Crystal; System; Method; Remark; Decimal log of the ratio of uptake rates on oxidized Mo and on HfO2 at 150 °C; Decimal log of the ratio of uptake rates on oxidized Mo and on HfO2 at 250 °C; Decimal log of the ratio of uptake rates on oxidized Mo and on HfO2 at 350 °C
amorphous MoO3 with 4.1 OH per nm² (a model of molybdenum's native oxide) versus amorphous HfO2 with 6.7 OH per nm²; initial uptake of tetrakis(dimethylamido)hafnium with no inhibitor, precursor at 10 Pa; transition-state theory on r2SCAN+rVV10 (no better than guessing on published processes); "this method missed its lab check on sticking probabilities; first steps on ideal surfaces, not a film's selectivity; one patch of a glass that a learned potential made; this approach missed its lab check on selectivity; uptake on oxidised Mo may be too high"; 0.0; 0.0; 0.0